Ge4OSTe2 [Fmm2] by DFT (LDA) (remark: doubtful: it includes the strain energy of another functional's geometry) => formation energy from the elements -0.28 eV/atom